| Crystal | Symmetry | Theory | Result | measured |
|---|---|---|---|---|
| RbAgUTeS<sub>2</sub> | Cmcm, orthorhombic | r²SCAN+rVV10 | volume 30.0 Å³ per atom | - |
| CsW<sub>2</sub>O<sub>6</sub> | R3m, rhombohedral | r2SCAN | volume 15.3 Å³ per atom | - |
| Sn(SeO4)2 | P-3 | r²SCAN+rVV10 | electrons' distance to the next band at their edge 2.25 eV; holes' least distance to the next band, among the states near their edge 0.13 eV; hole mass in the lightest direction 6.78 mₑ; hole mass in the heaviest direction 9.61 mₑ; distance from the holes' edge to the other spin's 0.00 eV; holes' distance to the next band at their edge 0.56 eV | - |
| Ge2P2Se6 | R-3 | HSE06+D3 | theoretical least direct gap 1.57 eV; density 4.77 g/cm³ | Ge2P2Se6 (amorphous): density = 3.9 g/cm³ (glass) |
| RbY<sub>21</sub>Ni<sub>14</sub>Si<sub>14</sub>Cl<sub>14</sub> | P-6, hexagonal | r²SCAN+rVV10 | energy of formation -1.42 eV per atom | - |
| NbSe2S2 | C2/m | r2SCAN | net moment 0.00 μB per atom | - |
| Ir2B | P21/m | r2SCAN | net moment 0.00 μB per atom | - |
| Sc<sub>2</sub>Zr<sub>3</sub>Ir<sub>3</sub>Cu<sub>2</sub>Sn<sub>2</sub>Sb<sub>3</sub> | R3m, rhombohedral | r²SCANh | theoretical band gap 1.18 eV | - |